According to BEEF-vdW, BaAu₂SnO₂Se₂ (C2) has a volume per atom of 28 A^3/atom. According to r²SCAN, SrAg2GeP (I4mm) has a mass density of 6.496 g cm⁻³, a mean nearest-neighbour distance of 2.647 angstrom, an a of 4.377 angstrom, a cell parameter along the c axis of 10.86 angstrom and a ⟨dNN⟩ (Ag site, 4-fold coordination) of 2.677 angstrom. At the r²SCAN level, LaMnSbO₆ (P312) shows a heat of formation of -2.4 eV/atom. At the r²SCAN level, SrPdZn₂ (R3m) shows a mass density of 5.985 g cm⁻³, a mean nearest-neighbour distance of 2.693 angstrom, an a of 4.407 angstrom, a cell parameter along the c axis of 16.07 angstrom and a ⟨dNN⟩ (Pd site, 6-fold coordination) of 2.605 angstrom.